First-principles data

With ωB97X-D3(BJ), we obtain for the transition-state structure for vapor-phase formation of NH₃ and SiCl(NH₂)₃ from HCl and Si(NH₂)₄ (singlet path, step 2 of 2; second reactant: a molecular model of an amino group; surface modeled: silicon nitride) a scissile H–Cl bond distance of 2.16 Å, a H–Cl Mayer BO (bond cleaved in the reaction) of 0.14, a scissile Si–N bond distance of 1.90 Å, a Si–N Mayer BO (bond cleaved in the reaction) of 0.74, a H–N separation for the bond created by the reaction of 1.03 Å and a bond order (Mayer) of the H–N bond formed on going from reactants to products of 0.89.
Calculations on the transition state of the gas-phase reaction MoOCl4 + SiF(OH)(OSiH3)2 → MoO(OSiF(OSiH3)2)Cl3 + HCl (singlet path; second reactant: a molecular model of a silanol beside a fluoride; surface modeled: silica) with ωB97X-D3(BJ) yield a forming H–Cl bond length of 1.54 Å and a Mayer bond index for the forming H-Cl bond of 0.55.
Calculations on the initial complex formed by RhCl(CO)₂ and SiHCl₃ en route to Rh(SiCl₃)(CO)₂ and HCl via gas-phase silylation (multiplicity = 1) with ωB97X-D3(BJ) yield a H–Cl separation for the bond created by the reaction of 2.86 Å and a bond order (Mayer) of the H–Cl bond formed on going from reactants to products of 0.00.
Calculations on the pre-reaction complex of the gas-phase protolysis CoCl₂ + HI → CoClI + HCl (on the quartet potential energy surface) with ωB97X-D3(BJ) yield a H–Cl separation for the bond created by the reaction of 3.33 Å and a bond order (Mayer) of the H–Cl bond formed on going from reactants to products of 0.00.
Calculations on the pre-reaction complex of the gas-phase protolysis TaCl₅ + CH₃OH → Ta(CH₃O)Cl₄ + HCl (multiplicity = 1) with ωB97X-D3(BJ) yield a H–Cl separation for the bond created by the reaction of 2.49 Å and a bond order (Mayer) of the H–Cl bond formed on going from reactants to products of 0.03.
Calculations on the product complex of the gas-phase protolysis CoCl2 + HI → CoClI + HCl (quartet) with ωB97X-D3(BJ) yield a H–Cl separation for the bond created by the reaction of 1.29 Å and a bond order (Mayer) of the H–Cl bond formed on going from reactants to products of 0.93.
Calculations on an intermediate along the protonolysis pathway TaCl₅(g) + N₂H₄(g) → Ta(NH₂NH)Cl₄(g) + HCl(g) (singlet state, with the old H-N and the new Ta-N as its only reacting bonds) with ωB97X-D3(BJ) yield a H–Cl separation for the bond created by the reaction of 1.95 Å and a bond order (Mayer) of the H–Cl bond formed on going from reactants to products of 0.30.
Calculations on the transition state for the gas-phase protolysis reaction SiH₂Cl₂ + (CH₃)₃CNH₂ → SiH₂ClNHC(CH₃)₃ + HCl (singlet reaction channel) with ωB97X-D3(BJ) yield a forming H–Cl bond length of 1.63 Å and a Mayer bond index for the forming H-Cl bond of 0.53.
Calculations on the transition state for the gas-phase protolysis reaction MoCl₅ + HI → MoCl₄I + HCl (via the spin-doublet route) with ωB97X-D3(BJ) yield a forming H–Cl bond length of 1.70 Å and a Mayer bond index for the forming H-Cl bond of 0.31.
With ωB97X-D3(BJ), we obtain for an intermediate along the protonolysis pathway RhCl(CO)₂(g) + N₂H₄(g) → Rh(NH₂NH)(CO)₂(g) + HCl(g) (singlet state, with the old H-N and the new Rh-N as its only reacting bonds) a H–Cl separation for the bond created by the reaction of 2.00 Å and a bond order (Mayer) of the H–Cl bond formed on going from reactants to products of 0.26.